DFT (r2SCAN) gives the (201̄) face of CrCaOTe₂ (C2/m) (terminated by half a layer of Te over half a layer of Cr, half a layer of Te and Te) a work function of 5.36 eV.
DFT (r2SCAN) predicts that the (111) face of Fe₄TiSc (F4̄3m) (terminated by 3 Fe over Ti) has a work function of 4.36 eV.
DFT (r2SCAN) predicts that the (0001) face of RuZrCaO₆ (P3̄1c) (terminated by half a layer of Ca over 3 O) has a work function of 6.58 eV.
DFT (r2SCAN) gives the (011) surface of RhGe (Pnma) (ending in Ge over Rh) a work function of 4.57 eV.
DFT (r2SCAN) gives the (100) face of RhLaSi₃ (I4mm) (terminated by RhLaSi3 over RhLaSi3) a work function of 3.85 eV.
DFT (r2SCAN) predicts that the (010) face of Al₂NiTb (Cmcm) (terminated by Tb over 2 Al) has a work function of 2.63 eV.
DFT (r2SCAN) gives the (111) face of GaCr₃C (Pm3̄m) (terminated by C over Cr₃Ga) a work function of 5.20 eV.
DFT (r2SCAN) predicts that the (100) face of AgZrMg₄ (P4/mmm) (terminated by half a layer of Mg₂Ag over Mg₂Zr) has a work function of 3.48 eV.